[hybrid DFT (HSE06)] CsNd2CuSe3S [Cmcm], elements: metals (remark: another defect is cheaper): energy of the cheapest swap of two unlike atoms = 2.34 eV